Calculated properties

* Sn3Ge2C3 (R3m, no. 160): MACE-MPA-0 (machine-learned potential) energy of mixing from Sn3Ge5 and Sn3C5 in the P-43m structure 4.246 meV/atom